Computed values

When Sc$_6$RhO$_{12}$ (R$\bar{3}$) is calculated with r²SCAN, the distance to the next valence band of its spin is 0.00 eV.